[AM05] Zn5S2SeTe2 (space group Cm): mean electron mass = 0.11 electron masses
[PET-MAD-S 1.6 (machine-learned potential)] Pb2Cd2SeSTe2 (space group Pm): bulk modulus = 43 GPa